Computed values

Compound; Space group; Case; Method; Result; expt.
lanthanum gadolinium oxide; P3m1, trigonal; biaxially strained by +2% in the (0001) plane; PBE; ε⊥ (normal to the (0001) plane) -2.289 %; -
SnSi₃; P4̄m2, tetragonal; -; GW (G0W0@PBE); theoretical Eg^dir 0.928 eV; -
tungsten(IV) sulfide; P6₃/mmc, hexagonal; biaxially strained by +1.2% in the (0001) plane; LDA; theoretical Eg^dir 1.651 eV; unstrained WS2 (P63/mmc): smallest direct gap = 1.98 eV (300 K, A exciton transition energy, exciton binding not added)
Hf₂TiS₆; -; sheet; PBEsol; theoretical Eg^dir 0.520 eV; -
GaAlAs₂; P3m1, trigonal; biaxially strained by -1.6% in the (0001) plane; GW (G0W0@PBE); theoretical Eg^dir 1.691 eV; -
NbSiC2; P63mc; at 5 GPa; PET-OMAD-S (machine-learned potential); cell volume per atom 11.9 A^3/atom; -
MgZnTe2; P-4m2; -; PBEsol; lowest zone-centre optic mode frequency (negative when imaginary) 50.63 1/cm; -
B₄N₃As; Pmm2, orthorhombic; -; LDA; cell volume per atom 10.6 A^3/atom; -